Simulation summary

W substituting for Al at the Σ5 (310)[001] symmetric tilt grain boundary in NiAl with the CsCl structure, solute concentration at the boundary of 1 atom/0.78 nm² by RPBE (remark: not checked against measurements) => Rice-Wang change in the work of separation per solute atom (negative if embrittling) (solute at its most stable site on either fracture surface) -0.07 eV
Co at the hcp Ru (21-31) twin grain boundary, solute concentration at the boundary of 1 atom/0.93 nm² by RPBE (remark: only its sign in r2SCAN was checked against measurements) => Rice-Wang change in the work of separation per solute atom (negative if embrittling) (solute left where the cleavage finds it) 0.16 eV